BaCa2Ti2H14 in I4/mmm, holes by r2SCAN + SOC → Seebeck coefficient at 600 K and a carrier concentration of 1e+18 cm⁻³ 664 uV/K, Seebeck coefficient at 600 K and a carrier concentration of 1e+19 cm⁻³ 466 uV/K, Seebeck coefficient at 600 K and a carrier concentration of 1e+20 cm⁻³ 268 uV/K, Seebeck coefficient at 600 K and a carrier concentration of 1e+21 cm⁻³ 80 uV/K
orthorhombic yttrium oxynitrate in Pcca, No. 54, p-type conduction by r2SCAN + SOC → Seebeck coefficient at 600 K and a carrier concentration of 1e+18 cm⁻³ 814 uV/K, Seebeck coefficient at 600 K and a carrier concentration of 1e+19 cm⁻³ 616 uV/K, Seebeck coefficient at 600 K and a carrier concentration of 1e+20 cm⁻³ 417 uV/K, Seebeck coefficient at 600 K and a carrier concentration of 1e+21 cm⁻³ 216 uV/K
orthorhombic indium(I) tetrafluoroborate in Pnma, No. 62, p-type conduction by HSE06 + SOC (remark: The holes are so heavy that they may hop rather than move in bands, which the calculation assumes) → Seebeck coefficient at 600 K and a carrier concentration of 1e+18 cm⁻³ 869 uV/K, Seebeck coefficient at 600 K and a carrier concentration of 1e+19 cm⁻³ 671 uV/K, Seebeck coefficient at 600 K and a carrier concentration of 1e+20 cm⁻³ 472 uV/K, Seebeck coefficient at 600 K and a carrier concentration of 1e+21 cm⁻³ 273 uV/K
MgAgAs-type ScAuSn, negative charge carriers (e⁻) by HSE06 + SOC → Seebeck coefficient at 600 K and a carrier concentration of 1e+18 cm⁻³ -39 uV/K, Seebeck coefficient at 600 K and a carrier concentration of 1e+19 cm⁻³ -114 uV/K, Seebeck coefficient at 600 K and a carrier concentration of 1e+20 cm⁻³ -216 uV/K, Seebeck coefficient at 600 K and a carrier concentration of 1e+21 cm⁻³ -76 uV/K